Computed values

Ca4FeO5 (I4/m) was studied in PBEsol+U, where its maximum site-projected spin moment equals 3.765 Bohr magnetons.

A sheet of BiTe2Br4 (P-1) (1 layer) was studied in r2SCAN+D3(BJ), where its electron affinity (EA) equals 5.76 eV.

Cd2Zn2SeTe3 (P-4m2) was studied in HSE, where its calculated largest gap near EF equals 1.614 eV and its calculated E_LUMO − E_HOMO equals 1.614 eV.

LaZn3Ge (Fmm2) was studied in r²SCAN, where its calculated energy band gap equals 0.00 eV.

Within DFT-LDA, a (010)-oriented NiV2Se4 surface (C2/m) (film 6.7 angstroms in thickness) is found to have an electron work function of 5.13 eV.

Within r²SCAN, the (001) surface of MnIr2Ni6 (P-1) (21.6 Å film) (remark: not the ground state) is found to have a magnetic moment per atom of 0.98 μB/atom.

Within r2SCAN+rVV10, Sn substituting for In (site 4 of 6) in In6AlSb7 (Cm) (1 in 18) is found to have a calculated E_LUMO − E_HOMO of 0.000 eV.

A neutral Hf-on-Ta antisite defect (site 1 of 5) in HfTa7C8 (P2/m) (32-atom supercell) was studied in GGA-PBEsol, where its DOS near EF (about ±0.4 eV) equals 0.292 states/eV per atom.

Within DD-r2SCANH, a neutral O vacancy (site 3 of 4) in MgZn6O7 (Imm2) (28-atom cell) is found to have a calculated largest gap near EF of 3.190 eV and a calculated E_LUMO − E_HOMO of 3.190 eV.

Ta2PTe7I2 (P1) (large pair separation) was studied in MS2, where its calculated E_LUMO − E_HOMO equals 0.144 eV.

A (001) slab of InSe (thickness ≈ 9 Å, Pb substituted for the outermost In) was studied in DFT-LDA, where its DOS near EF (about ±0.2 eV) equals 0.302 states/eV per atom.

Within DFT-LDA, a Ga-for-B substitution in hexagonal MgB2 (1-in-48 replacement) is found to have a DOS near EF (about ±0.4 eV) of 0.225 states/eV per atom.

TaNbN (Cm) was studied in r²SCAN, where its lattice constant a equals 5.299 angstrom, its lattice parameter b equals 9.180 angstrom, its lattice parameter c equals 4.957 angstrom and its β (conventional cell) equals 90.01 °.

Cu2Al2STe3 (C2) was studied in r²SCAN, where its mean nearest-neighbour (NN) distance of copper for a coordination number of 4 equals 2.522 angstrom.

A Pt-for-Ir substitution (10-fold site) in ZrIrSn (P-62c) (1-in-12 replacement) was studied in vdW-DF-cx, where its DOS near EF (about ±0.4 eV) equals 0.372 states/eV per atom.

A (110) film of Ru2Rh2NiAl5 (about 8 Å thick, with Pt for the outermost Ru) was studied in HSE, where its electron work function equals 4.94 eV.